4H-SiC(0001), with one H on each top Si atom, etch step (*C)2SiH2 + H(g) → (*C)SiH3 + *C• (H• breaking the Si-C back bond, from the Si side; once the site has reacted with 1 H2), 0.98 nm² cell by r2SCAN+rVV10 (remark: not checked against measurements; on the hexagonally stacked one of this polytype's two terraces) -> adsorption energy before reaction (negative if bound) -0.08 eV